Calculated properties

- (10-11) AuPd2Ca4 surface (R-3m, No. 166), 12.7-Å-thick slab: DFT (PBEsol) surface energy σ 0.81 J/m²
- Hf4S3Se3Te2 (P1, No. 1), Se_S^{0} (site 1 of 3), 24-atom cell, chemical potentials of the pure elements: rev-vdW-DF2 (remark: doubtful: it includes the strain energy of another functional's geometry) formation energy 0.49 eV
- Na3Ba3PBi2 (P31m, No. 157), Vac_Ba^{0}, calculated in a cell of 27 atoms: r2SCAN meta-GGA average outward breathing displacement of the defect's nearest neighbours -0.073 Å, max. displacement of host atoms 0.421 Å
- ZnSnCdO3 (P21/m, No. 11), Cd_Sn^{0}, calculated in a cell of 24 atoms: DFT-LDA theoretical largest energy gap near the Fermi level 0.467 eV, theoretical energy gap between occupied and unoccupied states 0.467 eV